CFO(ads) → CO(ads) + F(ads) on the Mo(110) surface by optB88-vdW//rev-vdW-DF2 (remark: the same calculation in rev-vdW-DF2 missed its lab check) -> forward activation barrier from the adsorbed reactant 0.14 eV
CH₃C(O)₂CHC(CH₃)O* → acac* + O* on the Ru(10-11) surface, acac: acetylacetonate by r²SCAN+rVV10//rev-vdW-DF2 (remark: the same calculation in rev-vdW-DF2 missed its lab check) -> forward activation barrier from the adsorbed reactant 0.38 eV